optB86b-vdW on r2SCAN geometries run on TaN [P-62m], Ga migration by the interstitial mechanism (remark: not checked against measurements) finished: migration barrier (along [001]) = 2.99 eV, upper bound on the migration barrier (in all three dimensions) = 3.16 eV, energy of the true interstitial above the lowest form, where it takes a host atom's site = 1.75 eV, migration barrier as a true interstitial, never resting on a host atom's site = 1.24 eV
HSE run on 3C-carborundum, tellurium–vacancy pair moving on the silicon sublattice, path: the lowest for long-range travel, charge +1 (remark: not checked against measurements) finished: migration barrier = 6.14 eV
GGA-PBEsol run on diffusion of the pair of substitutional S and a vacancy on Si sites along the coincidence interface of tetragonal MoSi2(110) with Ti(0001), 4:9 interface supercell, azimuthal rotation 0.1°, misfit strain of 2.8% and 2.5% taken up by Ti (remark: the same calculation in r2SCAN missed its lab check; an idealized interface) finished: migration barrier (along [-111]) = 3.28 eV, migration barrier (in the plane, perpendicular to [-111]) = 3.28 eV, migration barrier in the easiest direction minus the bulk's = 2.16 eV, migration barrier in the easiest direction minus the bulk's, plus the segregation energy = -0.01 eV
r²SCAN run on WSi₂ (tungsten silicide) [I4/mmm, no. 139], vacancy-mediated hafnium diffusion, on the W sublattice, in a pair with one W vacancy (remark: not checked against measurements; an upper bound; activation energies built on it missed their lab check) finished: migration barrier (within the (001) plane) = 6.99 eV, upper bound on the migration barrier (in all three dimensions) = 9.68 eV, top of the highest hop in which the guest moves (above the lowest guest-vacancy pair) = 5.06 eV
r²SCAN run on diffusion of the pair of substitutional Cu and a vacancy on Si sites along the coincidence interface of tetragonal WSi2(110) with Ti-terminated TiN(111), matched at 4:9 surface cells, rotated by 0.2°, TiN strained by 1.2% and 0.4% (remark: this method missed its lab check; an idealized interface) finished: migration barrier (along [-111]) = 1.81 eV, migration barrier (in the plane, perpendicular to [-111]) = 1.81 eV, migration barrier in the easiest direction minus the bulk's = 1.24 eV, migration barrier in the easiest direction minus the bulk's, plus the segregation energy = 0.60 eV
PBEsol on r2SCAN geometries run on Ru2Al3 [I4/mmm], Ir migration by the vacancy mechanism, on Al's site, paired with a vacancy of Al (remark: not checked against measurements; an upper bound; activation energies built on it missed their lab check) finished: migration barrier (within the (001) plane) = 1.41 eV, upper bound on the migration barrier (in all three dimensions) = 3.01 eV, top of the highest hop in which the guest moves (above the lowest guest-vacancy pair) = 0.76 eV
RPBE on r2SCAN geometries run on NiAl (nickel monoaluminide) [Pm-3m, no. 221], vacancy-mediated indium diffusion, from substitutional In on the Ni sublattice plus an Ni vacancy, the most stable pair having In on an Al site (remark: not checked against measurements; an upper bound; activation energies built on it missed their lab check) finished: migration barrier (in all three dimensions) = 2.41 eV, top of the highest hop in which the guest moves (above the lowest guest-vacancy pair) = 1.09 eV
RPBE run on diffusion of the pair of substitutional S and a vacancy on Sc sites along the Σ5 (210)[001] symmetric tilt grain boundary in L12 Al3Sc (remark: not checked against measurements; a path might leave an antisite behind; a lower path may exist) finished: migration barrier (along [1-20]) = 1.94 eV